DFT results

| Formula | Space group | Theory | Remark | Energy of mixing from KAg3Se2 and KNa3Se2 in the C2/m structure [meV/atom] |
|---|---|---|---|---|
| Ag2KNaSe2 | Cm | SevenNet-0 (machine-learned potential) | doubtful: the cell and its end members may not have kept one structure | -19.32 |